DFT results

compound; case; method; remark; result
hydroxylated α-Al2O3(0001) with 5.1 terminal OH and 5.1 bridging OH per nm², with SiH2Cl2 adsorbed; non-dissociative adsorption, θ = 0.73 nm⁻²; HSE06-D3//r2SCAN+rVV10; "not checked against measurements; at best metastable, as a reacted form is lower in r2SCAN+rVV10"; energy of adsorption, negative when adsorption is favorable -0.69 eV
clean AlAs(001) in its c(4×4)-β reconstruction; reaction Si2H6(g) → SiH3* + SiH3* (dissociative adsorption) at the two atoms of one dimer (bare As and bare As), middle dimer in the block, 1.28 nm² in-plane cell; HSE06-D3(BJ)//r2SCAN+rVV10; "r2SCAN+rVV10 missed its lab check on barriers; other bonds change too"; activation barrier for the reverse reaction 0.96 eV
monoclinic HfO2; Lu_{Hf}-W_{Hf} associate, charge 0, spin 1/2, about C1 symmetry, nucleus: Lu with 7 O at 2.14 to 2.33 Å, part of the defect, 3.3 Å from the atom with the most spin; DD-PBE0 on HSE06 geometries; the isotropic part lacks core polarization; "isotropic ¹⁷⁵Lu hyperfine coupling a 31.0 MHz; anisotropic ¹⁷⁵Lu hyperfine constant b (A∥ = a + 2b) 1.57 MHz"
Sb_Ti defect 0.2 Å beneath the Si/Ti-terminated (0001) surface of Ti5Si3; -; RPBE on rescaled rev-vdW-DF2 geometries; "the same calculation in rev-vdW-DF2 missed its lab check on pure metals; not fully relaxed"; "ΔE for host + SbH3(g) → host with Sb in place of one Ti + 3/2 H2(g) + Ti(s) -0.79 eV; solute segregation energy (zero at the corresponding site 5.1 Å deep, negative where this site is more stable) -2.42 eV"